DFT results

Task: estimate the LAK on r2SCAN geometries result for an O atom (bonded to 4 Zn; 3.02 Å from the defect) at an O vacancy holding one H (charge +1; as H on metal; the missing O was bonded to 4 Zn; nearest metals Zn at 2.0 Å, Zn at 2.0 Å, Zn at 2.0 Å, Zn at 3.0 Å and Zn at 3.4 Å) in amorphous InGaZnO_x (In/Ga/Zn molar ratio 1/1/4) (remark: such values missed their lab check; a learned potential made the glass; the sign means little, as η is near 1).
Answer: nuclear quadrupole coupling constant C_Q of ¹⁷O -1.46 MHz

Q: What does r²SCAN give for P replacing Ru at the coherent twin interface with (111) twin plane in elemental ruthenium (Fm-3m) (remark: this method missed its lab check; the reference site may not be converged)?
A: The change in fault energy per 1% of sites, estimated for a dilute random solid solution is 14.0 mJ/m².

Q: What does r2SCAN molecular dynamics give for the recoil ejection of Si from the surface of pristine Si(100) in the p(2×2) asymmetric-dimer structure (kick along the outward normal to the Si atom, which has 3 Si-Si bonds to the surface and is outermost, 1.18 nm² cell at 0 K, one trajectory after a recoil of 8.431 eV)?
A: The normal component of the Si kinetic energy after 7.19 fs is 7.65 eV, the normal component of the Si kinetic energy after 15.01 fs is 5.90 eV, the normal component of the Si kinetic energy after 22.51 fs is 4.31 eV, the normal component of the Si kinetic energy after 33.24 fs is 2.92 eV, the normal component of the Si kinetic energy after 45.96 fs is 2.09 eV and the normal component of the Si kinetic energy after 60.44 fs is 1.57 eV.

Q: What does r2SCAN ΔSCF give for B on Si's site next to P on Si's site in 4H-SiC (P63mc) (4H polytype, charge 0, on the Si site with 4 C at 1.89 to 1.90 Å and the Si site with 4 C at 1.88 to 1.89 Å, atom: C with 1 P at 1.82 Å, 1 B at 1.84 Å and 2 Si at 1.91 Å, 1.8 Å from the defect) (remark: such values missed their lab check)?
A: The C 1s XPS chemical shift vs. the equivalent site in the defect-free crystal is 0.51 eV, the C 1s binding energy minus its site-averaged value in the defect-free lattice is 0.49 eV, the initial-state component of the carbon 1s XPS chemical shift, referenced to the same crystallographic site in the defect-free host is 0.63 eV and the core-hole screening component of the carbon 1s XPS chemical shift vs. the same crystallographic site in the defect-free crystal is -0.12 eV.

Task: estimate the r²SCAN result for a Ga atom (bonded to 4 O at 1.82 to 1.92 Å) in reduced-density amorphous InGaZnO₄ (ρ = 5.24 g cm⁻³) (defect-free, quenched sample 4) (remark: such values missed their lab check; a learned potential made the glass).
Answer: ⁷¹Ga NMR quadrupolar coupling parameter C_Q 21.4 MHz and EFG asymmetry parameter η 0.11

Task: estimate the LAK on r2SCAN geometries result for an O atom (of a hydroxyl; neighbours Zn at 2.02 Å (which has 4 O), Zn at 2.08 Å (4 O), Zn at 2.15 Å (4 O); H at 0.973 Å; 0.97 Å from the defect) at interstitial H (charge -1; as a hydroxyl; nearest metals Zn at 2.4 Å, Zn at 2.4 Å, Zn at 2.4 Å, Ga at 2.9 Å and Zn at 2.9 Å) in amorphous Ga-Zn oxide (Ga:Zn = 1:5) (remark: such values missed their lab check; a learned potential made the glass; metals trap two of the electrons, and in HSE06 such forms are almost never as stable as charge +1).
Answer: nuclear quadrupole coupling constant C_Q of ¹⁷O -5.95 MHz and EFG asymmetry parameter η 0.20

Task: estimate the r2SCAN on r2SCAN+rVV10 geometries result for one Ne atom in Si₄O₅N₂ (amorphous) (remark: not checked against measurements; a learned potential made the glass; in some cells the top is approximate, as no saddle converged, or the barrier is only a lower bound for its path).
Answer: median activation energy of permeability for 5 model cells (peak of the lowest-barrier path across the glass, gas-phase reference) 0.78 eV and median percolation barrier for diffusion through 5 glass cells, each measured from its deepest site 0.84 eV

Q: What does CCSD(T)//ωB97X-D3(BJ) give for MoF₆ + SiH₂Cl₂ → MoClF₅ + SiH₂ClF (gas-phase ligand exchange) (remark: not checked against measurements)?
A: The molar reaction enthalpy ΔrH at T = 298 K is -22.1 kJ/mol.

Task: estimate the r2SCAN+rVV10 result for the etch step (*O)SiF3 + H2O(g) → *OH + SiF3(OH)(g) (H2O breaking the last Si-O back bond; once the site has reacted with 2 HF) on amorphous SiO₂ with an OH coverage of 4.1 nm⁻² (at a site where one Si atom starts bonded to F at 1.56, F at 1.57, F at 1.57, O at 1.60 Å, 1.45 nm² cell) (remark: not checked against measurements; a better way to the gas may need less; one patch of a glass that a learned potential made; one site of one small amorphous model; the surface is metastable, as it has a lower form).
Answer: energy change on desorption of the gaseous product 0.77 eV

Task: estimate the scalar-relativistic ωB97M-V result for a neutral Be atom interacting with a neutral Mn atom in vacuum (lowest electronic state found, head-on collision, by centre-of-mass energy) (remark: not checked against measurements).
Answer: apsis of the collision at 1 eV 2.041 Å, apsis of the collision at 3 eV 1.554 Å, apsis of the collision at 10 eV 1.150 Å, apsis of the collision at 30 eV 0.895 Å, apsis of the collision at 100 eV 0.664 Å and apsis of the collision at 300 eV 0.4627 Å

Q: What does DD-PBE0 give for the F-for-O substitution in amorphous In-Zn oxide with 5 In to every 1 Zn (at an O site originally bonded to Zn at 1.86 Å, Zn at 1.98 Å, In at 2.04 Å, Fermi level at the conduction band minimum, against ½F2 and ½O2) (remark: a learned potential made the glass; not checked against measurements; one site in one model)?
A: The formation energy in charge state +1 is -1.45 eV.

Q: What does PBEsol on r2SCAN geometries give for Cr on W's site at the top of the slip by 1/2[11-1] on (112) in W (Im-3m) (remark: not checked against measurements)?
A: The E_seg at the site nearest the fault plane, negative for binding is -0.272 eV.